Computed values

Within DFT-r2SCAN, a neutral Cr vacancy defect (Va$_\text{Cr}$) in CrPd$_{6}$V [P4/mmm, No. 123] (32-atom simulation cell) is found to have a density of states within about 0.4 eV of the Fermi level of 0.972 states/eV per atom, a spin polarisation near the Fermi level of 38.06 %, a net spin moment of the cell of 11.16 μB and a largest spin moment on one atom of 3.463 μB.

Within DFT-HSE06, CS$_{3}$Y$_{4}$ [I4/mmm, No. 139] is found to have a density of states within about 0.4 eV of the Fermi level of 0.255 states/eV per atom.